We ran HSEsol on a neutral Ru monovacancy in Ba$_3$RuN$_3$ (P6$_3$/m) (28-site supercell) and found that its near-Fermi-level density of states (DOS, window half-width ≈ 0.4 eV) is 0.527 states/eV per atom.
We ran GGA-PBEsol on a neutral Sn vacancy in NbNiSn (P63/mmc) (36-atom cell) and found that its near-Fermi-level density of states (DOS, window half-width ≈ 0.4 eV) is 0.868 states/eV per atom.
We ran HSE on a neutral Rh-on-Mg antisite in MgRh4Zn3 (R-3m) (32-atom cell) and found that its near-Fermi-level density of states (DOS, window half-width ≈ 0.4 eV) is 0.462 states/eV per atom.
We ran r²SCAN on CoNi (P-3m1) and found that its near-Fermi-level density of states (DOS, window half-width ≈ 0.4 eV) is 0.854 states/eV per atom, its spin polarization near the Fermi level is -65.08 % and its maximum local spin moment is 1.882 Bohr magnetons. Measurements on CoNi (Fm-3m) find an ordered moment of 1.8 μB (for Co, neutron diffraction).
We ran HSE03 on a neutral Al monovacancy (next to 8 Cu) in RuNiCu$_8$Al$_2$ (P3m1) (36-site supercell) and found that its near-Fermi-level density of states (DOS, window half-width ≈ 0.4 eV) is 0.382 states/eV per atom.
We ran GGA-PBEsol on a neutral Cd self-interstitial in CdSb$_2$ (I4$_1$22) (24-site supercell) and found that its near-Fermi-level density of states (DOS, window half-width ≈ 0.4 eV) is 0.259 states/eV per atom.
When γ′-TaCo$_3$ is calculated with HSE12, the near-Fermi-level density of states (DOS, window half-width ≈ 0.4 eV) is 0.335 states/eV per atom.
When LaNiSb (P6$_3$/mmc) is calculated with GGA-PBEsol, the near-Fermi-level density of states (DOS, window half-width ≈ 0.4 eV) is 0.591 states/eV per atom.
When a neutral N-on-Si antisite in Ti4AlSiN2 (P-6m2) (32-atom cell) is calculated with MVS, the near-Fermi-level density of states (DOS, window half-width ≈ 0.4 eV) is 0.413 states/eV per atom.
When an Al dopant on a Si site (site 1 of 10) in SnSi$_5$ (P3m1) (substituted fraction x = 1/30) is calculated with GGA-PBEsol, the near-Fermi-level density of states (DOS, window half-width ≈ 0.4 eV) is 0.113 states/eV per atom.
When TaNbW$_2$ (F-43m) is calculated with r²SCAN+SOC, the near-Fermi-level density of states (DOS, window half-width ≈ 0.4 eV) is 0.704 states/eV per atom.
When a neutral P-on-Am antisite in rock-salt americium phosphide (32-site supercell) is calculated with r²SCAN, the near-Fermi-level density of states (DOS, window half-width ≈ 0.4 eV) is 1.796 states/eV per atom, the spin polarization near the Fermi level is 96.34 %, the net magnetic moment of the simulation cell (spin only) is 90 Bohr magnetons and the maximum local spin moment is 5.990 Bohr magnetons.
When Nb$_5$SnGe$_2$ (Fmmm) is calculated with HSE, the near-Fermi-level density of states (DOS, window half-width ≈ 0.4 eV) is 0.343 states/eV per atom.
When Cd substituting for Bi in Y3Sc3RuBi2 (P31m) (1 in 6) is calculated with r²SCAN (remark: doubtful: the average over energy may be far from the value at the Fermi level itself, and can even change the other way), the near-Fermi-level density of states (DOS, window half-width ≈ 0.4 eV) is 0.865 states/eV per atom.
When a neutral Cu vacancy (site 1 of 5) in NiCu15 (P-6m2) (48-atom cell) is calculated with SOGGA11, the near-Fermi-level density of states (DOS, window half-width ≈ 0.4 eV) is 0.386 states/eV per atom.
When an ultrathin sheet of Ta$_6$Mo$_6$S$_{11}$NSe$_{12}$ is calculated with r²SCAN+SOC, the near-Fermi-level density of states (DOS, window half-width ≈ 0.4 eV) is 0.420 states/eV per atom.